First-principles data

diamond (C), V(C)–H(i) complex, charge 0, spin 3/2, about C3v symmetry, nucleus: C with 1 H at 1.12 Å and 3 C at 1.52 Å, 2.73 Å from the atom with the most spin; r2SCAN on HSE06 geometries (remark: a state with opposed spins is lower; not HSE06's ground state; in a test radical the isotropic part was over 25% off the all-electron value); ¹³C Fermi contact term a: 32.4 MHz; ¹³C anisotropic hyperfine parameter b (A∥ = a + 2b): 6.72 MHz
the gas-phase reaction SeCl(OiPr) → SeCl + OiPr; a collision-limit estimate on CCSD(T)//PBE0-D3(BJ) (remark: not checked against measurements); maximum possible log10 k∞ at 200 °C, k∞ in s⁻¹: -8.3; maximum possible log10 k∞ at 300 °C, k∞ in s⁻¹: -3.6; maximum possible log10 k∞ at 400 °C, k∞ in s⁻¹: -0.3
gas-phase dissociation AlCl(NEt2) → Al(NEt2) + Cl; CCSD(T)//ωB97X-D3(BJ) (remark: not checked against measurements); bond dissociation energy D_0: 3.32 eV
InGaZnO4 (amorphous, quench rate = 270 K/ps), O atom (bonded to 1 In, 2 Ga and 1 Zn; 2.51 Å from the defect) at an O vacancy holding two H (charge +2; as one H on metal and a hydroxyl; the missing O was bonded to 1 In, 1 Ga and 2 Zn; nearest metals Ga at 1.8 Å, Zn at 2.1 Å, In at 2.3 Å, Zn at 2.5 Å and Zn at 3.3 Å); r2SCAN meta-GGA (remark: not checked against measurements; a learned potential made the glass; without the cell's charged background, about 0.2 eV higher per unit of positive charge; with the core hole its sign may differ); initial-state oxygen 1s core-electron binding energy minus its mean value in the film without defects: 0.06 eV; change in the atom's initial-state O 1s binding energy on introducing the defect: -0.27 eV
isolated system of one neutral helium atom and one neutral fluorine atom, lowest-energy electronic state found; scalar-relativistic r2SCAN; HOMO eigenvalue at an interatomic distance of 2 Å: -10.69 eV; HOMO eigenvalue at an interatomic distance of 2.2 Å: -10.73 eV
amorphous Ga-Zn mixed oxide with a molar Ga-to-Zn ratio of 1:2, O atom (bonded to 2 Ga and 1 Zn at 1.85 to 2.01 Å), defect-free quenched configuration #2; r2SCAN with semicore states (remark: such values missed their lab check; a learned potential made the glass); ¹⁷O quadrupole coupling constant (C_Q): 4.96 MHz
BC adsorbed on Al-terminated RuAl(100); rev-vdW-DF2; d_min(B–Al), adsorbate B to surface Al: 2.03 angstrom; d_min(C–Al), adsorbate C to surface Al: 1.91 angstrom; B–C bond length in the adsorbate: 1.40 angstrom
monoclinic O2Zr [P21/c], vacant O lattice site, fourfold-coordinated O site, +2 charge state, free-carrier scattering neglected, defect concentration 1×10²⁰ cm⁻³; HSE06 (partly with r2SCAN force constants) + T-matrix and Boltzmann transport (remark: the same calculation in r2SCAN missed its lab check on dopants that give free carriers; the defect's scattering is probably a little low; the host's anharmonic force constants fit less well than usual; a lower structure may have been missed; this charge state may not be the stable one); mode-averaged phonon-defect scattering rate at ν = 1.5 THz: 2.1 ns⁻¹; mode-averaged phonon-defect scattering rate at ν = 2 THz: 6.7 ns⁻¹; mode-averaged phonon-defect scattering rate at ν = 3 THz: 68 ns⁻¹; mode-averaged phonon-defect scattering rate at ν = 4 THz: 130 ns⁻¹; mode-averaged phonon-defect scattering rate at ν = 6 THz: 140 ns⁻¹; mode-averaged phonon-defect scattering rate at ν = 8 THz: 150 ns⁻¹
bare (100) face of TiN, surface Ti atom (bonded to 5 N, and to N of the adsorbate; level with the adsorbate-free surface's top heavy atom; one of 3 alike) beside reacted Sn(NMe2)4 (split into C6H18N3Sn (on Ti) and C2H6N (on Ti)), at a coverage of 0.86/nm²; RPBE ΔSCF on r2SCAN+rVV10 geometries (remark: its lab check passed, but had no case like this; other products may be lower); XPS chemical shift of Ti 2p3/2 from the substrate component: 0.28 eV
pristine Ru(0001), surface Ru atom (bonded to H and 9 Ru, and to Al of the adsorbate; 0.1 Å above the adsorbate-free surface's top heavy atom) beside intact adsorbed AlHMe2, at a coverage of 0.99/nm²; r2SCAN+rVV10 (remark: at best metastable, as a reacted form is lower); internuclear distance of the ruthenium-hydrogen bond: 1.71 angstrom; min. Ru-Ru bond distance: 2.61 angstrom; maximum Ru–Ru bond length: 2.86 angstrom; distance from surface Ru to the bonded Al atom of the adsorbate: 2.47 angstrom
the reaction Co(tmeda)Cl2* → Co(CH3N(CH3)CH2CHN(CH3)CH3)Cl2* + H* on Al/Co-terminated CoAl(110), tmeda: tetramethylethylenediamine; harmonic transition-state theory on RPBE//rev-vdW-DF2 (remark: may include the slab's own magnetism); log10 k_fwd (s⁻¹) at 200 °C: -12.2; log10 k_fwd (s⁻¹) at 300 °C: -8.0; log10 k_fwd (s⁻¹) at 400 °C: -5.1
aqueous reaction SiF3-NHSi(OH)3 + HF2⁻ (Si–N scission, SiN_x cluster model), 3 additional explicit water molecules, 1 M etchant, associative mechanism; ωB97M-V/SMD//B3LYP-D4 (remark: this method missed its lab check); G_rel of TS4 (Si-N scission, H transfer, T = 25 °C, isolated reactants as zero): -39.1 kJ mol⁻¹; free energy of the product complex with respect to the isolated reactants at 25 °C: -91.3 kJ mol⁻¹
bcc Mo(110) / Al3-terminated C15 Al2La(111) junction, layers bottom-up, 12:3 surface cells, max. strain 2.7%, close-packed directions parallel; r2SCAN + Landauer transport (remark: this method missed its lab check on sharp joins of pure metals; an idealized interface); resistance-area product: 2.76 fΩ m²; average probability that an electron coming from the lower Mo is reflected: 79.4 %; averaged electron reflection probability from the overlying Al2La side: 49.2 %; ballistic Landauer conductance per unit area: 0.2330 ×10¹⁵ S/m²
bare Ir(111), surface Ir atom (bonded to 9 Ir, and to Ru of the adsorbate; 0.1 Å above the adsorbate-free surface's top heavy atom; one of 3 alike) beside the adsorbed product of the step RuCp2 → Ru(C5H5)* + C5H5*, coverage 0.98 per nm²; r2SCAN on r2SCAN+rVV10 geometries (remark: the product may have lower forms); initial-state Bader charge of Ir (no core hole): -0.13 e; Bader charge of Ir with the core hole (hole charge included): -0.29 e
tetragonal (P42/nmc) Hf0.5Zr0.5O2 doped with 37.5 at.% Ti (cation basis), zero external stress, random alloy modelled by one Ti12Hf10Zr10O64 SQS; DFT-LDA (remark: not checked against measurements; the tetragonal cell is distorted, and is tetragonal only on average); shortest axis of the pseudocubic unit cell: 4.907 angstrom; middle pseudocubic lattice parameter: 4.954 angstrom; longest pseudocubic lattice parameter: 5.163 angstrom
gaseous SiPh, name: phenylsilicon; binary-encounter-Bethe (BEB) theory on Hartree-Fock orbitals with an ωB97M-V threshold (remark: not checked against measurements); Maxwell-averaged electron ionisation rate coefficient ⟨σv⟩ at T_e = 2 eV: 1.5e-15 m³/s; Maxwell-averaged electron ionisation rate coefficient ⟨σv⟩ at T_e = 3 eV: 7.4e-15 m³/s; Maxwell-averaged electron ionisation rate coefficient ⟨σv⟩ at T_e = 5 eV: 3.3e-14 m³/s; Maxwell-averaged electron ionisation rate coefficient ⟨σv⟩ at T_e = 10 eV: 1.4e-13 m³/s
amorphous In-Zn mixed oxide with a molar In-to-Zn ratio of 1:5, O atom (of a hydroxyl; neighbours Zn at 1.95 Å (which has 4 O), In at 2.23 Å (5 O); H at 0.996 Å; 1.0 Å from the defect) at interstitial H (charge -1; as a hydroxyl; nearest metals Zn at 2.4 Å, Zn at 2.5 Å, In at 2.6 Å, Zn at 2.7 Å and In at 2.9 Å); r2SCAN meta-GGA (remark: such values missed their lab check; a learned potential made the glass; it may ionize in a larger cell; metals trap two of the electrons, and in HSE06 such forms are almost never as stable as charge +1); ¹⁷O quadrupole coupling constant (C_Q): 5.86 MHz; EFG asymmetry parameter η: 0.32
T2-phase B2GeTa5, DFT-r2SCAN optimised crystal structure; DFT (PBEsol); average Fermi velocity: 4.59 ×10⁵ m/s
gaseous MnBr2, name: manganese dibromide; ωB97M-V//ωB97X-D3(BJ); proportion of Mn 4s character in the extra electron's orbital in the optimised anion structure: 49 %; proportion of Mn 3d character in the extra electron's orbital in the optimised anion structure: 47 %; r.m.s. radius of the attached electron's orbital in the geometry-optimised anion: 1.8 angstrom
gas-phase dissociative electron attachment e⁻ + V(OMe) → V⁻ + OCH3; B2GP-PLYP-D3(BJ)//ωB97X-D3(BJ) (remark: not checked against measurements); minimum energy thermochemically required for the reaction at 0 K: 3.41 eV
supported Sb cluster of 3 atoms on α-SiO2(101) (cristobalite) with 4.9 single SiOH/nm², most stable 3D or vertical isomer; r2SCAN+rVV10; shortest Sb-Sb bond length in the cluster: 2.68 angstrom; shortest bond length to surface H: 2.91 angstrom; overall charge state of the cluster from Bader charge analysis: 0.08 e; Hirshfeld net spin population N↑ − N↓ of the cluster: 1.0 μ_B; cluster/support interaction energy with the isolated cluster kept at its adsorbed geometry (positive for attraction): 0.43 eV
first intermediate in the aqueous cleavage of the Si-Si bond of Si(OH)3-SiH2OH (a cluster model of silicon) by OH⁻, 3 further explicit waters, etchant at 1 mol/L, associative path; at this point: adduct; ωB97M-V/SMD//B3LYP-D4; Si-Si WBO (bond to leaving group): 0.83; charge of the central Si in Knizia's intrinsic atomic orbital scheme: 1.51 e; intrinsic atomic orbital (IAO) charge of the departing silicon: 0.67 e
monoclinic NbTe2 [C2/m], r2SCAN structure, axes b < c < a; HSE06 hybrid DFT (remark: without dispersion, so weakly bound layers or chains may lie too far apart); average Fermi velocity: 4.11 ×10⁵ m/s
V_O near the Al2O3/4H-SiC(0001) interface, 0.8 Å into the amorphous Al2O3 from interface 1, the Si face, (0001), of 4H-SiC against Al2O3, at a site bonded to 1 Al + 1 Si; HSE06 hybrid DFT (remark: one site in one model); total spin moment in charge state +1: 1 μ_B; shortest Si–Al separation across the vacancy, charge state +1: 3.48 angstrom; largest Hirshfeld-projected spin on any one atom, an Si atom, charge state +1: 0.49 μ_B